Calculated properties

Pb2Te3 (C2/c, #15) | r2SCAN+rVV10 | single-crystal elastic constant C44: 17.4 GPa | single-crystal elastic constant C55: 13.7 GPa | single-crystal elastic constant C66: 25.3 GPa | single-crystal elastic constant C15: -7.2 GPa | single-crystal elastic constant C25: -2.9 GPa | single-crystal elastic constant C35: -0.6 GPa
C13H22N2O (P-1) | r2SCAN+rVV10 | average Bader volume of C: 7.5 Å3 | average Bader volume of H: 6.4 Å3 | average Bader volume of O: 17.6 Å3 | average Bader volume of N: 13.4 Å3
BaSrRuO4 (I4mm, #107) | DFT (r2SCAN) | incompressibility: 132 GPa
Ca2NiCu2 (Immm, #71) | DFT (r2SCAN) (remark: metallic, and in good metals electrons carry most of the heat) | bulk modulus divided by modulus of rigidity: 2.44 | speed of longitudinal sound waves: 4.54 km s⁻¹ | sound velocity v_T (shear mode): 2.33 km s⁻¹ | mean sound velocity v_m: 2.61 km s⁻¹ | T_D: 291 K | lower limit of lattice thermal conductivity: 0.72 W/(m·K)
Y2Ru3Si (P63/mmc) | DFT (r2SCAN) | magnetic moment per atom: 0.32 μ_B/atom
TmP5 (P2_1/m, #11) | DFT (r2SCAN) | enthalpy of formation: -0.64 eV per atom
Cs2SO3 (P-3m1, #164) | DFT (r2SCAN) | enthalpy of formation: -1.84 eV per atom [lab value: Cs2SO3 (phase not stated): formation enthalpy -1134.7 kJ/mol (single crystal, 298 K)]
Mg2Hf2Pt3 (R-3m, #166) | DFT (r2SCAN) | ε′(633 nm): -4.9 | imaginary part of the relative permittivity at 633 nm: 24
C5H11ClN4O (P21) | r2SCAN+rVV10 | ΔE(VB1–VB2): 0.00 eV
RbPO3 (P2_1/c, #14) | DFT (r2SCAN) | shear modulus G: 14.8 GPa | modulus of elasticity in tension: 38.0 GPa | Poisson's ratio ν: 0.28 | calculated density: 3.29 g/cc | bulk modulus of elasticity: 28.4 GPa | A^U: 1.6
La5N4F (Immm, #71) | DFT (r2SCAN) | enthalpy of formation: -1.85 eV per atom
La2In (P-6m2, #187) | DFT (r2SCAN) | logarithmic volume derivative of the magnetic moment: 1.00 | bulk modulus of elasticity: 41.2 GPa
MgNi(TeO3)2 (C2/c) | r2SCAN+U | V_zz at the Mg nucleus: -0.62 ×10²¹ V/m² | quadrupole asymmetry parameter for magnesium: 0.57 | magnitude of the Mg quadrupole coupling constant: 2.96 MHz | highest Mg NQR frequency: 0.841 MHz | V_zz at the Ni nucleus: -0.70 ×10²¹ V/m² | quadrupole asymmetry parameter for nickel: 0.06
CaLaRh2Al4 (Amm2, #38) | DFT (r2SCAN) | Drude plasma frequency: 3.69 eV | root mean square (RMS) electron velocity on the Fermi surface: 5.08 ×10⁵ m/s | resistivity–mean free path product (ρλ): 19.2 ×10⁻¹⁶ Ω m² | minimum unscreened plasma frequency: 3.24 eV | largest principal plasma frequency: 4.23 eV | ρλ product along the best axis: 14.8 ×10⁻¹⁶ Ω m²
Nb3Ni5Sb5 (C2, #5) | r2SCAN shifted to the HSE06 gap | n(0): 4.42 | high-frequency dielectric constant: 19.5 | index of refraction at 589 nm: 4.65 | Δn (long-wavelength limit): 0.058 | refractive-index anisotropy at 589 nm: 0.275 | threshold energy for direct absorption of 1 per micrometer: 1.18 eV
Sr2Pd4GaSi3 (P-4m2, #115) | DFT (r2SCAN) | width of the hyperbolic frequency range: 0.00 eV | mean imaginary dielectric constant ε₂ due to interband transitions at wavelengths of 800 to 2500 nm: 38